Computed values

HSE06 on r2SCAN geometries gives a Zn atom (bonded to 4 O; 3.23 Å from the defect) at interstitial H (charge -1; as a hydroxyl; nearest metals Ga at 2.5 Å, In at 2.7 Å, Ga at 2.9 Å, In at 2.9 Å and Ga at 3.1 Å) in amorphous In-Ga-Zn-O (In:Ga:Zn = 2:3:1) (remark: such values missed their lab check; a learned potential made the glass; metals trap two of the electrons, and in HSE06 such forms are almost never as stable as charge +1) a quadrupole coupling C_Q of ⁶⁷Zn of 19.3 MHz.
HSE06 on r2SCAN geometries gives an In atom (bonded to 5 O; 3.17 Å from the defect) at interstitial H (charge -1; as a hydroxyl; nearest metals Zn at 2.6 Å, In at 2.9 Å, In at 2.9 Å, Ga at 3.0 Å and In at 3.1 Å) in amorphous In-Ga-Zn-O (In:Ga:Zn = 3:1:1) (remark: such values missed their lab check, which had only other elements; a learned potential made the glass; it may ionize in a larger cell; metals trap two of the electrons, and in HSE06 such forms are almost never as stable as charge +1) a quadrupole coupling C_Q of ¹¹⁵In of -251 MHz.
RPBE gives Cl diffusion along the coincidence interface of Mo(001) with TiN(001) (matched at 8:9 surface cells, rotated by 45°, TiN strained by -0.7% and -0.7%) (remark: the same calculation in r2SCAN missed its lab check; an idealized interface) a migration barrier of the pair of substitutional Cl and a vacancy on Mo sites (along [010]) of 1.99 eV, a migration barrier of the pair of substitutional Cl and a vacancy on Mo sites (along [-100]) of 1.99 eV, a migration barrier of the Cl interstitial or interstitialcy (along [010]) of 1.86 eV and a migration barrier of the Cl interstitial or interstitialcy (along [-100]) of 1.86 eV.
ωB97M-V without VV10//ωB97X-D3(BJ) gives gaseous Cu(thd)2 (name: bis(2,2,6,6-tetramethyl-3,5-heptanedionato)copper) (remark: not checked against measurements) a mean static electronic polarizability of 47.3 Å³.
r2SCAN on HSE06 geometries predicts that the Mn_B defect in c-BN (charge -1, spin 5/2, about Td symmetry, nucleus: B with 4 N at 1.56 to 1.57 Å, 4.42 Å from the atom with the most spin, mean of 12 alike) has a quadrupole coupling eQVzz/h of ¹¹B of -0.14 MHz and a net spin on the atom (in its Voronoi cell) of 0.001 electrons.
r2SCAN+rVV10 predicts that a single Ti adatom on Ir(111) under 1.5% of biaxial tension (remark: this method missed its lab check on metal adatoms; the program warned about an electronic state) has an adsorption energy from the free atom (negative if bound) of -6.594 eV.
RPBE at r2SCAN's lattice predicts that C on Si's site next to a vacancy of Si in zinc-blende SiGe [F-43m] (an ordered alloy, charge +1, Cs symmetry, local vibrational mode: the 2nd highest of 3) (remark: the cell may be too small; may depend on the cell's size and k-points) has a harmonic wavenumber of 524 cm-1.
HSE06-D3(BJ)//r2SCAN+rVV10 gives the reaction Cl* + H* → HCl(g) (recombinative desorption) at two top atoms that face each other across a trough (Ga-Cl and N-H) on otherwise clean GaN(10-10) (1.32 nm² cell) (remark: r2SCAN+rVV10 missed its lab check on barriers; no saddle was found) an activation barrier of 2.95 eV.
PBEsol on HSE06 geometries predicts that the Ti_Hf–O_i center in m-HfO2 (charge +1, spin 1/2, about C1 symmetry, nucleus: Hf with 8 O at 2.04 to 2.75 Å, 2.75 Å from the atom with the most spin) has a net spin on the atom (in its Voronoi cell) of 0.001 electrons.
optB88-vdW//rev-vdW-DF2 predicts that Si2H6 adsorbed on Ru/Si-terminated CsCl-type RuSi(110) precovered with 13.4 O per nm² (0.97 nm² of surface per periodic cell) (remark: the same calculation in rev-vdW-DF2 missed its lab check on clean surfaces; the surface itself rearranges; it may split as it lands; the layer has a lower arrangement that the search missed; may include a further rebuilding of the surface) has an adsorption energy (negative if bound) of -0.53 eV.
HSE06 (relaxed in HSE06) gives H_i in a-In-Al-O (In:Al = 2:1) (mean across sites) (remark: a learned potential made the glass; not checked against measurements; leaves out levels buried in the valence band, so may be too shallow; some of its traps are shallow in r2SCAN, and may ionise in a larger cell) a filled Kohn-Sham defect level relative to the conduction band minimum (charge -1, as a hydroxyl beside two trapped electrons) of -0.88 eV.
r2SCAN gives interfacial diffusion of Th at the Ir(111)/TaN(0001) coincidence interface with N-terminated WC-type TaN (16:13 supercell match, relative rotation 13.9°, with the strain (2.7% and 2.7%) applied to TaN) (remark: this method missed its lab check; an idealized interface; may depend on the cell's width) a migration barrier of the pair of substitutional Th and a vacancy on Ir sites (along [-101]) of 5.12 eV, a migration barrier of the pair of substitutional Th and a vacancy on Ir sites (along [1-21]) of 5.12 eV and a migration barrier of the Th interstitial or interstitialcy (along [-101]) of 2.95 eV.
optB86b-vdW on r2SCAN geometries gives the Sn_Al defect in RhAl [Pm-3m] (rich limits from the elemental reference phases or the onset of spontaneous vacancy formation, neglecting secondary compound phases) (remark: not checked against measurements) a solution energy (Rh-rich, Sn from bulk Sn) of 0.27 eV and a solution energy (Al-rich, Sn from bulk Sn) of 2.00 eV.
LAK on r2SCAN geometries predicts that InAlP2:Si (P-4m2, 12.5% of Al sites, [Si] = 1.4×10²¹ cm⁻³) (neutral dopants arranged periodically in an ordered alloy, fixed undoped r2SCAN cell, without spin-orbit interaction) (remark: the same calculation in HSE06 missed its lab check) has an optical effective mass (undoped host with as many electrons in rigid bands) of 0.489 m_e and a unscreened plasma energy (undoped host with as many electrons in rigid bands) of 1.96 eV.
HSE06 on r2SCAN geometries predicts that an O atom (bonded to 3 Ga; 3.09 Å from the defect) at an O vacancy with one H 2.1 Å away (charge -1; as H on metal; the missing O was bonded to 2 In, 1 Ga and 1 Zn; the metals nearest to the vacant site are In at 1.3 Å, In at 2.1 Å, Ga at 2.3 Å, Zn at 2.7 Å and Ga at 3.4 Å) in a-InGaZnO4 (cooling rate 3 K/ps) (remark: such values missed their lab check; a learned potential made the glass; metals trap two of the electrons, and in HSE06 such forms are almost never as stable as charge +1) has a quadrupole coupling C_Q of ¹⁷O of 3.74 MHz.
r2SCAN+rVV10//rev-vdW-DF2 gives CO-precovered (6.2 nm⁻²), Al-terminated RuAl(100) with adsorbed Ru(CO)5 (1.61 nm² of surface per periodic cell) (remark: the same calculation in rev-vdW-DF2 missed its lab check on clean surfaces) an adsorption energy (negative if bound) of -2.41 eV and a change in adsorption energy from the clean surface (positive if weaker) of -0.11 eV.
HSE06 on r2SCAN geometries predicts that an O atom (neighbours Ga at 1.91 Å (which has 4 O), Zn at 2.02 Å (4 O), Zn at 2.15 Å (4 O), In at 2.18 Å (5 O); 2.38 Å from the defect) at an O vacancy (charge +2; the missing O was bonded to 1 In, 1 Ga and 2 Zn; nearest metals Ga at 2.1 Å, Zn at 2.4 Å, In at 2.6 Å, Zn at 2.8 Å and In at 3.1 Å) in amorphous In-Ga-Zn-O (In:Ga:Zn = 2:1:2) (remark: such values missed their lab check; a learned potential made the glass; includes a lasting rearrangement of the glass) has a quadrupole coupling C_Q of ¹⁷O of -2.03 MHz and a field-gradient asymmetry η of 0.89.
r2SCAN gives an O atom (bonded to 4 Ga; 3.53 Å from the defect) at an O vacancy holding one H (charge +1; as H on metal; the missing O was bonded to 3 Ga; nearest metals Ga at 1.9 Å, Ga at 2.1 Å, Ga at 2.1 Å, Ga at 3.0 Å and Ga at 3.2 Å) in Ga2O3 with an amorphous structure (remark: such values missed their lab check; a learned potential made the glass; the sign means little, as η is near 1) a quadrupole coupling C_Q of ¹⁷O of 2.21 MHz and a field-gradient asymmetry η of 0.99.
rev-vdW-DF2 gives the band of the antisymmetric C-H stretch of CH3 bonded to N (the lower in wavenumber of 2 such; 5 modes per cell) at the reacting site after the step Zr-O-H* + Hf(NMe2)4 → Zr-O-Hf(NMe2)3* + HNMe2 (earlier: ZrCl4 binds at O-H and loses Cl as HCl, then H2O replaces the grafted group's Cl with OH, releasing HCl (three times)) on (101) surface of α-cristobalite SiO2 with 4.9 Q³ silanols/nm² (cell covering 1.6 square nanometres) (remark: the product may have lower forms) a mean length of the stretching bonds of 1.110 Å.
r2SCAN predicts that the Sn_Ge–F_i center in Ge (experimental cell, Q = +1, pseudo-Cs symmetry (strictly C1)) has a bond length F-Ge (at the defect, 64-site cell, one k-point) of 1.887 Å and a net spin moment of 0 μB.
harmonic transition-state theory on optB88-vdW//rev-vdW-DF2 gives HCHO* → CH2* + O* on Ru(0001) precovered with 5.9 CH3/nm² (1.02 nm² of surface per periodic cell) (remark: the same calculation in rev-vdW-DF2 missed its lab check on clean surfaces' barriers; any barrier to entering the layer is left out) a log10 of the reaction probability per collision from the gas (300 °C, if the layer doesn't block it) of -0.2.
rev-vdW-DF2 gives the band of the Hf-O stretch of O bonded to C and Hf (mixed with the O-C stretch of CH3 bonded to O; 2 modes per cell) at the reacting site after the step Si-H* + Hf(OMe)4 → Si-Hf(OMe)3* + MeOH on H-passivated Si(100)-2×1 surface made up of H–Si–Si–H dimers (cell covering 1.2 square nanometres) (remark: the product may have lower forms) a mean length of the stretching bonds of 1.913 Å.
ωB97M-V//ωB97X-D3(BJ) gives the gas-phase dissociation La(NH2)(OiPr)2⁻ → La(OiPr)2 + NH2⁻ (remark: not checked against measurements) a dissociation energy at 0 K of 3.57 eV.
HISS + one-dimensional multiphonon theory with HSE06 coupling gives the N_C–N_i center in 4H-SiC (at a hexagonal (h) C lattice site, total spin moment 1 μB in the +1 charge state and 0 μB in the 0 charge state, a metastable rather than ground state in the +1 charge state) (remark: such values missed their lab check badly, and real capture can be far faster) a direct multiphonon capture cross-section at 300 K (hole capture at charge 0) of 3.9e-16 cm².